Calculated properties

Q: What does optPBE-vdW give for YCu3P2 in #164 (remark: doubtful: it includes the strain energy of another functional's geometry)?
A: The E_form is -0.56 eV/atom.

Q: What does HSE06 hybrid DFT give for Zr2FeAl3 in P63/mmc (remark: not the ground state)?
A: The DOS within ~0.4 eV of E_F is 0.544 states/eV per atom, the near-E_F spin polarization is 6.13 % and the highest spin magnetic moment among all atomic sites is 2.969 μB.

Task: estimate the HSE06 hybrid DFT result for tristrontium tungstate in #148.
Answer: calculated maximum gap around the Fermi energy 4.699 eV and calculated highest occupied to lowest unoccupied eigenvalue gap 4.699 eV

Q: What does r2SCAN meta-GGA give for P substituting for Ge (P_Ge) in Rb2CdGe in #63 (1 in every 8 substituted) (remark: doubtful)?
A: The substitutional energy is -0.55 eV.

Task: estimate the HSE06 hybrid DFT result for La substituting for Ba (La_Ba) in BaMnAl3 in #221 (1 in every 8 substituted) (remark: doubtful: it includes the strain energy of another functional's geometry).
Answer: substitutional energy -1.00 eV

Q: What does r2SCAN meta-GGA give for a (100)-oriented Rh3Al surface in #139 (5.7 Å thick layer)?
A: The surface energy γ is 2.44 J m-2.

Q: What does HSE06 hybrid DFT give for a (001)-oriented SrGeSe3 surface in #12 (18.8 Å thick layer)?
A: The VBM depth below vacuum is 5.48 eV.

Q: What does PBEsol+DMFT give for Co2Ni2InSb in #187 (remark: not the ground state)?
A: The largest long-lived d-shell local moment in the paramagnetic state is 0.695 μB, the maximum equal-time d-shell moment is 1.525 μB and the effective mass enhancement is 2.229.

Q: What does r2SCAN meta-GGA give for Cr3PdN in #166 (remark: not the ground state; doubtful)?
A: The DOS within ~0.4 eV of E_F is 1.216 states/eV per atom.

Task: estimate the HISS result for neutral antisite Ni on the Sc sublattice (Ni_Sc) in ScPd2Ni in #123 (supercell of 32 atoms) (remark: doubtful: the cells may be in different spin or electronic states, so their differences needn't come from the stated change).
Answer: DOS within ~0.4 eV of E_F 0.182 states/eV per atom, near-E_F spin polarization -26.69 %, M_tot per cell 8.088 μB and highest spin magnetic moment among all atomic sites 1.032 μB

Task: estimate the HSE06 hybrid DFT result for Cd substituting for Cu (Cd_Cu) (6-fold site) in LaCu7O12 in #204 (1 in every 14 substituted) (remark: doubtful: it includes the strain energy of another functional's geometry).
Answer: substitutional energy -1.35 eV

Q: What does DFT-LDA give for neutral antisite Ti on the Ru sublattice (Ti_Ru) (next to 4 Al, 1 Nb and 3 Ti) in Ti2NbRu6Al3 in #12 (supercell of 24 atoms)?
A: The DOS within ~0.4 eV of E_F is 0.532 states/eV per atom.